Simulation summary

We ran r²SCAN on Cu₂FeInSe₄ (I4̄2m, No. 121) (at 300 K) and found that its wavenumber below which vibrational modes carry 50% of the heat current is 26 cm⁻¹ and its wavenumber below which vibrational modes carry 90% of the heat current is 69 cm⁻¹.